Compound	Symmetry	System	lab value	Functional	Remark	Result
ordered Cs₀.₅Rb₀.₅O(1 0 0) surface	Imm2, orthorhombic	slab thickness = 4.2 Å	-	DFT-r2SCAN	-	ionization potential (IP) 2.00 eV
NbMo2	Fmmm	(100) surface, 4.8 Å film	-	RPBE	-	work function φ 3.15 eV
stannic oxide(0001) surface	P3₁21, trigonal	slab thickness = 10.4 Å	SnO2 (P42/mnm): electron affinity = 4.8 eV	HSE06@PBE	-	electron affinity 5.36 eV
L1₁-ordered PtCu	-	Ag substitutional on Pt, 6.25% Ag-doped	-	DFT-r2SCAN	-	a-axis length 2.731 angstrom; cell length c 12.72 angstrom; mean dopant-site bond length (CN = 12) 2.705 angstrom; per-atom volume change ΔV/V_0 0.345 %
BiSbSe2Te	P2/m	-	-	DFT (LDA)	-	E_form -0.20 eV atom⁻¹
ordered Sn₀.₅Ge₀.₅Te(0 1 0) surface	Cm, monoclinic	slab thickness = 8.6 Å	-	HSE06@PBE	-	ionization potential (IP) 4.61 eV
ordered Ga₀.₃₇₅Al₀.₆₂₅Sb	Cm, monoclinic	neutral Al monovacancy (site 3 of 4), 32 atoms per supercell, pure elements as reference	-	PET-MAD-S 1.6 (machine-learned potential)	-	formation enthalpy 2.64 eV
Al5InTe3Se3	-	sheet	-	MACE-MPA-0+D3(BJ) (machine-learned potential)	-	E_form -0.40 eV atom⁻¹
ordered Zr₀.₅Ti₀.₅O₂	Pmc2₁, orthorhombic	-	-	MACE-MPA-0 (machine-learned potential)	doubtful	cell volume per atom 19.5 Å3/atom
rock-salt lead(II) sulfide(0 0 1) surface	-	slab thickness = 9.0 Å	-	revTPSS	doubtful: it includes the strain energy of another functional's geometry	surface energy 0.28 J m-2
Ta₃Se₃S	Cm, monoclinic	-	-	DFT-r2SCAN	-	calculated band gap E_g 0.00 eV
ordered Ge₀.₅Si₀.₅O₂	Cmmm, orthorhombic	N substitutional on O (next to 2 Ge and 1 Si), on 1 of 16 sublattice sites	-	HSE06@PBE	doubtful	calculated max. energy gap near E_F 2.545 eV
simple cubic germanium	-	neutral O at an interstitial site, supercell of 32 atoms	-	GFN1-xTB (tight binding)	-	average DOS within approximately ±0.4 eV of the Fermi level 0.508 states/eV per atom
TiMnZnPb(1 1 0) surface	Pmm2, orthorhombic	slab thickness = 9.4 Å	-	DFT-PBEsol	doubtful	net magnetization 0.59 μB/atom
Ge₅SiAsP₅	Cm, monoclinic	two-dimensional structure, 2 layers thick	-	HSE06@PBE	-	calculated minimum vertical band gap 1.566 eV
ordered InSe₀.₅S₀.₅	R3m, rhombohedral	two-dimensional structure, 1-layer-thick film	-	optB88-vdW	doubtful: it includes the strain energy of another functional's geometry	E_form -0.53 eV atom⁻¹